Calculated properties

r2SCAN gives nickel zinc arsenide (Ni5Zn2As) [I4/mmm] an imaginary dielectric function ε2 (interband only) at 0.5 eV of 53, an imaginary dielectric function ε2 (interband only) at 0.75 eV of 50, an imaginary dielectric function ε2 (interband only) at 1 eV of 46, an imaginary dielectric function ε2 (interband only) at 1.25 eV of 44, an imaginary dielectric function ε2 (interband only) at 1.5 eV of 34 and an imaginary dielectric function ε2 (interband only) at 2 eV of 17. r2SCAN gives Y2IrAuC [P4/mmm] an imaginary dielectric function ε2 (interband only) at 3 eV of 11 and an imaginary dielectric function ε2 (interband only) at 5 eV of 6.8.